Computed values

Co on Si's site in 3C-SiC [F-43m] (3C polytype, charge -1, spin 2, about D2d symmetry, nucleus: Si with 4 C at 1.88 to 1.89 Å, 6.16 Å from the atom with the most spin, mean of 4 alike) was studied in r2SCAN on HSE06 geometries (remark: the isotropic part lacks core polarization), where its isotropic ²⁹Si hyperfine parameter A_iso equals -0.59 MHz and its ²⁹Si dipolar hyperfine coupling T (A∥ = a_iso + 2T) equals -0.17 MHz. Within PBEsol on HSE06 geometries, Ga on Si's site next to interstitial Cr in diamond cubic Si [Fd-3m] (charge 0, spin 5/2, about C3v symmetry, nucleus: Si with 4 Si at 2.36 Å, 4.53 Å from the atom with the most spin, mean of 3 alike) (remark: the isotropic part lacks core polarization) is found to have an isotropic ²⁹Si hyperfine parameter A_iso of -4.35 MHz and a ²⁹Si dipolar hyperfine coupling T (A∥ = a_iso + 2T) of -0.13 MHz.